formula	symmetry	theory	calculated energy gap [eV]
intermetallic Mg14MnAl	P-6m2, no. 187	DFT (r2SCAN)	0.00
silver palladium selenide AgPdSe3	C2/m, no. 12	DFT (r2SCAN)	0.00